Calculated properties

The ligand transfer O* + SOF2 → O-SOF* + F*, which hands F to a top Si atom (originally bonded to 4 O) on a-SiO2 carrying 1.4 free OH nm⁻² (1.45 nm^2 surface supercell) was studied in r2SCAN+rVV10 (remark: one patch of a glass that a learned potential made; the site is in a strained three-membered ring; the surface is metastable, as it has a lower form), where its F-Si distance at the transition state (a bond that the reaction forms) equals 1.82 Å, its S-O distance at the transition state (a bond that the reaction forms) equals 2.29 Å, its S-F distance at the transition state (a bond that the reaction breaks) equals 1.94 Å and its lower bound on the transition state's imaginary frequency equals 114 cm-1.